DFT results

Calculations on BaPr$_{2}$ZnO$_{5}$(101) surface in I4/mcm (outermost layer half a plane of O, subsurface Pr, from the bulk band edges) with r2SCAN (remark: 4f levels left out) yield an electron affinity χ of 1.97 eV.
Calculations on V$_{Al}$ in GaAl$_{7}$O$_{12}$ in R-3 (site 18f at 0.0 0.5 0.15, in the growth that favours it most) with r²SCAN with HSE06 band edges yield a formation energy (charge +1, Fermi level at VBM) of 5.16 eV, a formation energy (charge -2, Fermi level at VBM) of 9.48 eV and a formation energy (charge -3, Fermi level at VBM) of 12.82 eV.
Calculations on V$_{Al}$ in Ba$_{3}$Al$_{3}$As$_{5}$ in R-3c (site 18e at 0.27 0 0.25) with r²SCAN+rVV10 with HSE06 band edges (remark: further charges may be stable) yield a number of singly occupied orbitals in the +2 charge state of 1, a number of singly occupied orbitals in the +1 charge state of 0.00, a number of singly occupied orbitals in the -1 charge state of 0.00 and a number of singly occupied orbitals in the -3 charge state of 0.00.
With r²SCAN with HSE06 band edges, we obtain for Cl$_{O}$ in tetragonal lead titanium oxide in P4mm (site 1b at 0.5 0.5 0.84) (remark: further charges may be stable) a number of singly occupied orbitals in the +1 charge state of 0.00 and a number of singly occupied orbitals in the 0 charge state of 1.
Calculations on Cd on Ga's site next to F on N's site in wurtzite GaN in P63mc with HSE06 yield a metastable acceptor ionization energy (0/1-) of 2.89 eV and a metastable E$_{c}$ − ε(0/1-) of 0.31 eV.
Calculations on C$_{14}$H$_{12}$Br$_{2}$N$_{2}$Pb(20-1) surface in C2/c (outermost layer Br (out of HBr), subsurface H, H, H (out of HBr), PbC$_{14}$N$_{2}$H$_{6}$, HBr, H, H, H, H, HBr and PbC$_{14}$N$_{2}$H$_{6}$, from the bulk band edges) with r²SCAN+rVV10 yield an electron affinity χ of 3.90 eV.
With r2SCAN, we obtain for In$_{3}$AlN$_{4}$(001) surface in Cm (outermost layer half a plane of In, subsurface In and N) a workfunction of 4.64 eV.
With r²SCAN+rVV10 with HSE06 band edges, we obtain for V$_{Se}$ in KCu$_{2}$NbSe$_{4}$ in Ama2 (site 4b at 0.25 0.29 0.49) (remark: further charges may be stable) an ε(1+/0) − E$_{v}$ of 0.90 eV, a donor ionization energy (1+/0) of 1.31 eV, an acceptor ionization energy (0/1-) of 2.06 eV and an E$_{c}$ − ε(0/1-) of 0.15 eV.
Calculations on a random alloy of Sn$_{0.133}$Zn$_{0.867}$O in P6$_{3}$mc with HSE06 (remark: The cell didn't keep the structure that is given, since its atoms moved up to 1.2 Å from their sites, so its values are those of a distorted form) yield a calculated E$_{gap}$ with SO coupling of 1.57 eV.
With r²SCAN with HSE06 band edges, we obtain for Pb on Ga's site in zinc-blende GaAs in F-43m a number of singly occupied orbitals in the +1 charge state of 0.00 and a number of singly occupied orbitals in the 0 charge state of 1.
Calculations on Ga$_{Al}$ in InGaAlSb$_{3}$ in Imm2 (in the growth that favours it most) with r²SCAN+rVV10 with HSE06 band edges yield a formation energy ΔE$_{f}$ with the Fermi level at the center of the bandgap of 0.00 eV.
With r²SCAN with HSE06 band edges, we obtain for B$_{Si}$ in silicon carbide in P3m1 (site 1b at 1/3 2/3 0.2) (remark: further charges may be stable) a number of singly occupied orbitals in the 0 charge state of 1 and a number of singly occupied orbitals in the -1 charge state of 0.00.